Calculated properties

Task: estimate the HSE06+SOC result for p-type conduction in monoclinic Ca₃AlN₃ in P2₁/c, no. 14.
Answer: Seebeck coefficient at 600 K (doping 1e+18 per cm³) 799 μV/K, Seebeck coefficient at 600 K (doping 1e+19 per cm³) 601 μV/K, Seebeck coefficient at 600 K (doping 1e+20 per cm³) 403 μV/K and Seebeck coefficient at 600 K (doping 1e+21 per cm³) 204 μV/K